Calculated properties

When K₇SbS₆ (space group R3, rhombohedral) is calculated with r²SCAN, the density is 2.09 g cm⁻³, the formation energy ΔEcp relative to the most competing phases is 74 meV per atom and the cohesive energy is 2.97 eV/atom.
When LiAlSi₂N₄ (space group Cmc2₁, orthorhombic) is calculated with r²SCAN, the formation energy from the elements is -1.34 eV/atom.
We ran r²SCAN on Li₂TiWO₆ (space group Pc, monoclinic) and found that its density is 5.65 g cm⁻³, its formation energy ΔEcp relative to the most competing phases is 27 meV per atom and its cohesive energy is 5.95 eV/atom.
When BaNd2S4 (space group I-42d) is calculated with r²SCAN, the formation energy from the elements is -2.38 eV/atom.